formula & symmetry & case & method & remark & relaxation volume in charge state 0 [Å³] & slope of the defect formation energy versus biaxial strain in the (001) plane (tensile positive) for charge state 0 [meV/%] & strain derivative of the defect formation energy for uniaxial stress along [100] (tensile strain positive), charge state 0, minimum over defect orientations [meV/%] & strain derivative of the defect formation energy for uniaxial stress along [100] (tensile strain positive), charge state 0, maximum over defect orientations [meV/%] \\
\hline
4H-carborundum & No. 186 & B-on-C substitution next to a F-on-C substitution (B$_{\mathrm{C}}$–F$_{\mathrm{C}}$), lowest-energy structure taken separately for each charge & DD-r2SCAN & not checked against measurements & 8.9 & -173 & -156 & 87 \\